{"formula": "Sn2MoSiO6", "sg": "No. 146", "xc": "SCAN+rVV10", "magnetic moment [μB/atom]": 0.20}
{"formula": "NaCuS", "sg": "No. 129", "xc": "PBEsol+D3(BJ)", "formation energy [eV per atom]": -0.74}
{"formula": "Rb2PdSeS", "sg": "No. 12", "xc": "HSE06 hybrid DFT", "Hill-averaged shear modulus G_H [GPa]": 15.10, "polycrystalline Young's modulus (Hill) [GPa]": 38.94, "highest Gamma-point phonon wavenumber of the calculated cell [cm^-1]": 296.4, "ΔE_mix vs. Immm Rb2PdS2 and Immm Rb2PdSe2 [meV per atom]": 6.257, "ν_H": 0.289, "aggregate compressional wave velocity V_P [km/s]": 3.340}
{"formula": "InClBr2", "sg": "No. 8", "xc": "DFT-LDA", "cell volume per atom [Å³ per atom]": 28.2}
{"formula": "PbClBr", "sg": "P3m1", "xc": "r2SCAN+rVV10", "highest Gamma-point phonon wavenumber of the calculated cell [cm^-1]": 165.5}
{"formula": "CaAg2In", "sg": "No. 225", "xc": "HSE06 hybrid DFT", "cell volume per atom [Å³ per atom]": 22.0}
{"formula": "LaZnGa2Al4", "sg": "No. 123", "xc": "HSE06 hybrid DFT", "formation energy [eV per atom]": -0.32}
{"formula": "Hf3ZrTi2Au3Cu3", "sg": "No. 35", "xc": "GGA-PBEsol", "remark": "doubtful: it relaxed to a cell whose proportions differ from the given one's by over 8%", "bulk modulus B [GPa]": 148}
{"formula": "stannite Cu2HgSiTe4", "sg": "I-42m", "case": "+3% biaxial strain in the (110) plane, other dimensions held", "xc": "HSE06 hybrid DFT", "calculated minimum direct band gap [eV]": 0.636, "strain energy per atom [meV per atom]": 17.42, "average in-plane stress (σ_xx + σ_yy)/2 (tensile > 0) [GPa]": 3.077}
{"formula": "Au2CuSbSe4", "sg": "No. 121", "case": "at p = 1.5 GPa", "xc": "r2SCAN meta-GGA", "cell volume per atom [Å³ per atom]": 24.9}
{"formula": "YZrGe", "sg": "No. 129", "xc": "MS0", "near-Fermi-level density of states (DOS, window half-width ≈ 0.2 eV) [states/eV per atom]": 0.752}
{"formula": "ordered Mg0.5Hg0.5O", "sg": "No. 166", "case": "at p = 8 GPa", "xc": "r2SCAN meta-GGA", "cell volume per atom [Å³ per atom]": 12.5}